Computed values

r²SCAN gives an O atom (bonded to 1 In, 1 Ga and 1 Zn; 3.99 Å from the defect) at interstitial H (charge +1; as a hydroxyl; nearest metals Zn at 2.3 Å, Zn at 2.5 Å, In at 2.5 Å, In at 2.6 Å and In at 2.8 Å) in a-InGaZnO4 (remark: not checked against measurements; a learned potential made the glass; without the cell's charged background, about 0.2 eV higher per unit of positive charge; with the core hole its sign may differ) an O 1s XPS binding energy shift (initial-state approximation) referenced to the mean of all O sites in the defect-free film of -0.31 eV and an initial-state O 1s core-level shift (CLS) from the same atom's binding energy in the pristine structure of -0.07 eV.